BaAl<sub>2</sub>O(BO<sub>3</sub>)<sub>2</sub> [Cm] by r2SCAN => shear modulus 27 GPa, Young's modulus 70 GPa
MgFe<sub>4</sub>MoO<sub>8</sub> [C2/m], element: Mo by PBEsol+U+V (U and V by linear response) => largest moment of an atom by PBEsol+U+V 3.68 μB